Computed values

β-Si3N4(0001) with NH2 and NH coverages of 6.0 and 6.0 nm⁻², etch step (*N)HfF3 + HF(g) + H2O(g) → *NH + HfF4(g) + H2O(g) (HF breaking the last Hf-N back bond, with H2O as the proton's relay; once the site has reacted with 2 HF; Hf in place of the reacting Si atom; the site also has a dative bond to *NH2), 1.50 nm² cell | r2SCAN+rVV10 | change in supercell dipole along the outward surface normal, from the pre-reaction surface to the post-reaction surface free of gaseous products 0.69 e Å
H-saturated Si(100)-2×1 (two H per dimer, one on each Si), reaction Si-H* + Zr(NEtMe)4 → Si-Zr(NEtMe)3* + HNEtMe (ligand exchange on a hydrogen-ended surface), 1.18 nm² cell | r2SCAN+rVV10 | Δμ_⊥ per cell after the step vs. the surface before it (positive outward, any gas product removed) 0.61 e Å
amorphous SiO2 with a surface concentration of 1.4 free –OH sites/nm², etch step (*O)SiF3 + HF(g) + HF(g) → *OH + HF(g) + SiF4(g) (HF breaking the last Si-O back bond, with a second HF as the proton's relay; once the site has reacted with 2 HF), at the Si that starts bonded to F at 1.56, F at 1.57, F at 1.58 and O at 1.59 Å, whose 1.59 Å bond breaks, 1.45 nm² cell | r2SCAN+rVV10 (remark: one patch of a glass that a learned potential made; one site of one small amorphous model; the surface is metastable, as it has a lower form) | change in supercell dipole along the outward surface normal, from the pre-reaction surface to the post-reaction surface free of gaseous products 0.41 e Å
bare Si0.5Ge0.5(100), with buckled dimers (p(2×2)), etch step CHF3(g) → CHF2 (on 1 Ge) + F (on 1 Si) (CHF3 breaking its C-F bond), 1.22 nm² cell | r2SCAN+rVV10 (remark: one random arrangement of the alloy) | dipole change Δμ per cell along the outward surface normal (TS minus starting surface) 0.25 e Å | Hirshfeld atomic charge q(Si) of the reacting atom at the TS 0.10 e | Hirshfeld atomic charge q(C) of the reacting atom at the TS 0.29 e | Hirshfeld atomic charge q(F) of the reacting atom at the TS -0.13 e | outward supercell dipole with surface-bound products minus that of the starting surface -0.22 e Å